Calculated properties

Q: What does r2SCAN+rVV10 give for the reaction H2S(g) → SH* + H* (dissociative adsorption; SH goes to the Ga atom and H to the Sb atom) at two bonded surface atoms (bare Ga and bare Sb) on bare GaSb(110) (in-plane supercell area 1.58 nm²)?
A: The Bader charge of the reacting Sb atom at the transition state is -0.24 e, the Bader charge of the reacting Ga atom at the transition state is 0.54 e, the Bader charge of the reacting S atom at the transition state is -0.34 e and the Bader charge of the reacting H atom at the transition state is -0.02 e.